Calculations on the reaction Ru(C2H5)Cp(CO)2* → Ru(C2H4)Cp(CO)2* + H* on Ru(0001) precovered with 5.0 C2H5 per nm² (1.59 nm² cell) with r2SCAN+rVV10//rev-vdW-DF2 (remark: the same calculation in rev-vdW-DF2 missed its lab check on clean surfaces' barriers; the layer rearranges into a higher form than its reference, and a lower one may exist; the search may have missed a lower arrangement of the layer; it binds differently on the clean surface) yield a ΔΔE_TS (covered − clean, each vs. gas phase) of 2.11 eV.
Calculations on H2* dissociation to 2 H* on Mo(321) pre-covered with 7.2 C atoms/nm² (1.11 nm² of surface per periodic cell) with optB88-vdW//rev-vdW-DF2 (remark: the same calculation in rev-vdW-DF2 missed its lab check on clean surfaces' barriers; the surface itself rearranges; the clean surface's value is doubtful) yield a ΔΔE_TS (covered − clean, each vs. gas phase) of 0.00 eV.
Calculations on the reaction O2* → 2 O* on Ir(111) precovered with 1.2 (MeCp) per nm² (1.61 nm² of surface per periodic cell) with optB88-vdW//rev-vdW-DF2 (remark: the same calculation in rev-vdW-DF2 missed its lab check on clean surfaces' barriers; the clean surface's cell may differ in width) yield a ΔΔE_TS (covered − clean, each vs. gas phase) of -0.20 eV.